DFT results

RbAgH2Br4 (I222), (100) surface, 9.2 Å film by r²SCAN -> VBM depth below vacuum 5.8 eV
Sr2AlGeAs (P21/m) by OFR2 (remark: doubtful: the gap is so narrow that the bands may be inverted) -> CBM effective mass 0.41 m0